Calculated properties

We ran TASK on r2SCAN geometries on ZnO (P63mc) with Mn on 2.78% of the Zn sites (1.2×10²¹ cm⁻³) (periodic array of neutral dopants, at the undoped r2SCAN lattice, no spin-orbit coupling) (remark: not checked against measurements; the valence band edge is ill-defined) and found that its mean energy of the majority-spin Mn d level in the valence band relative to the VBM is -0.18 eV, its bottom of the majority-spin Mn d level in the valence band (above the valence band edge) is -0.28 eV, its upper bound of the majority-spin Mn d resonance in the valence band relative to the VBM is -0.09 eV, its majority-spin Mn d-level occupancy in the VB is 100 % and its share on Mn of the majority-spin Mn d level in the valence band is 42 %.